{"formula": "gas-phase dissociation Si(iBu)Cl3 → SiCl3 + iBu", "xc": "PBE0-D3(BJ)//ωB97X-D3(BJ)", "remark": "not checked against measurements", "bond cleavage energy at 0 K [eV]": 3.73}
{"formula": "the gas-phase dissociation Si(SiMe3)F2 → SiF2 + SiMe3", "xc": "B2GP-PLYP-D3(BJ)//ωB97X-D3(BJ)", "remark": "not checked against measurements", "bond cleavage energy at 0 K [eV]": 1.43}
{"formula": "cleavage of the SnCl2(NC4H8)–Cl bond in gas-phase SnCl3(NC4H8)", "case": "ligand: pyrrolidino", "xc": "PBE0-D3(BJ)//ωB97X-D3(BJ)", "remark": "not checked against measurements", "bond cleavage energy at 0 K [eV]": 3.07}
{"formula": "gas-phase dissociation TaCl5(NHMe2) → TaCl5 + HNMe2", "xc": "B2GP-PLYP-D3(BJ)//ωB97X-D3(BJ)", "remark": "not checked against measurements", "bond cleavage energy at 0 K [eV]": 1.43}
{"formula": "gas-phase dissociation InMe2(NMe2) → InMe2 + NMe2", "xc": "ωB97M-V//ωB97X-D3(BJ)", "remark": "not checked against measurements", "bond cleavage energy at 0 K [eV]": 2.69}
{"formula": "gas-phase dissociation SiMe3(dmp) → SiMe3 + dmp", "case": "dmp: 3-dimethylaminopropyl", "xc": "ωB97M-V//ωB97X-D3(BJ)", "remark": "not checked against measurements", "bond cleavage energy at 0 K [eV]": 3.90}
{"formula": "cleavage of the RhHCl–Cl bond in gas-phase RhHCl2", "xc": "ωB97M-V//ωB97X-D3(BJ)", "remark": "not checked against measurements; a ground state's spin is unsure", "bond cleavage energy at 0 K [eV]": 2.84}
{"formula": "reaction Zn(NH2)(g) → Zn(g) + NH2(g)", "xc": "ωB97M-V//ωB97X-D3(BJ)", "remark": "not checked against measurements", "bond cleavage energy at 0 K [eV]": 1.01}
{"formula": "reaction Mo(CO)3(PF3)(g) → Mo(CO)3(g) + PF3(g)", "xc": "r²SCAN-D4//ωB97X-D3(BJ)", "remark": "not checked against measurements", "bond cleavage energy at 0 K [eV]": 1.48}
{"formula": "gas-phase dissociation GaMe(NMe3) → Ga(NMe3) + CH3", "xc": "ωB97M-V//ωB97X-D3(BJ)", "remark": "not checked against measurements", "bond cleavage energy at 0 K [eV]": 2.68}
{"formula": "gas-phase dissociation V(OiPr)3 → V(OiPr)2 + OiPr", "xc": "ωB97M-V//ωB97X-D3(BJ)", "remark": "not checked against measurements", "bond cleavage energy at 0 K [eV]": 3.50}
{"formula": "cleavage of the TiCl(OH)–Cl bond in gas-phase TiCl2(OH)", "xc": "r²SCAN-D4//ωB97X-D3(BJ)", "remark": "not checked against measurements", "bond cleavage energy at 0 K [eV]": 4.85}